Ba2CaS3 (P-3m1) by r2SCAN+D4 -> atomic volume 29.3 Å³/atom
CdZnAl2In2O8 (Cm) by r2SCAN (remark: doubtful) -> hole effective mass m_h* harmonically averaged over directions 1.472 m₀
hcp Ir, +2.4% isotropic strain within the (11-20) plane by r2SCAN -> density of states N(E) averaged over approximately E_F ± 0.2 eV 1.202 states/eV per atom, Fermi-surface average of v_F 5.344 10⁵ m/s, strain energy per atom 34.93 meV atom⁻¹, avg. in-plane stress (+ = tension) 15.69 GPa
Sr6As3P (Cm) by PBEsol -> density 4.181 g/cm³, average nearest-neighbor distance 3.098 Å, length of lattice vector a 16.11 Å, cell parameter along the b axis 5.175 Å, unit cell dimension c 8.960 Å, β (conventional cell) 123.8 deg
CdSnN2 (R-3m) by LDA -> density of states N(E) averaged over approximately E_F ± 0.2 eV 0.051 states/eV per atom
SnPtO4 (Fdd2) by r2SCAN -> hole effective mass m_h* harmonically averaged over directions 2.343 m₀, mixing enthalpy with respect to Pnnm PtO2 and Pnnm SnO2 19.53 meV atom⁻¹
MgThI2Br4 (C2/m) by DD-r2SCANH -> calculated band gap E_g 5.34 eV
antifluorite Mg2Ge by TASK -> calculated minimum direct band gap 2.744 eV; vs observed: smallest direct gap = 1.64 eV (antifluorite, E0 transition at k = 0, tentative assignment, electroreflectance)
SrRuZnH6 (R3m) by PBEsol -> atomic volume 10.5 Å³/atom
Cd3ZnSe4 (R3m), same cell size and shape as Cd3ZnS4 by PBEsol -> calculated band gap E_g 0.78 eV
HfNbC2 (R3m) by r2SCAN -> density of states N(E) averaged over approximately E_F ± 0.2 eV 0.498 states/eV per atom, Fermi-surface average of v_F 3.130 10⁵ m/s
AuBiO2 (C2/m) by MACE-MPA-0 (machine-learned potential) -> Hill shear modulus 15.81 GPa, isotropic Young's modulus in the Voigt–Reuss–Hill (VRH) scheme 43.52 GPa, ν_VRH 0.376, polycrystalline longitudinal sound velocity 2.850 km/s, polycrystalline transverse sound velocity 1.270 km/s, Debye temperature from elastic constants 161.2 K
RbNa2TaSe4 (I-42m) by LC-ωPBE+SOC -> calculated minimum direct band gap 7.580 eV
Zr2S3Te (Pm) by rVV10 -> incompressibility 32 GPa
MoPt3 (Pmmm) by PBEsol -> heat of formation -0.28 eV atom⁻¹
Zr4B2SnGe (P-6m2), same cell size and shape as Nb4B2SnGe by HSE06 -> density of states N(E) averaged over approximately E_F ± 0.2 eV 0.255 states/eV per atom